Calculated properties

We ran PBEsol on ordered W<sub>0.5</sub>Mo<sub>0.5</sub>O<sub>3</sub> (P4cc, No. 103) (uniaxial strain ε = +1.5% along [001]) and found that its mean transverse strain is -0.225 %.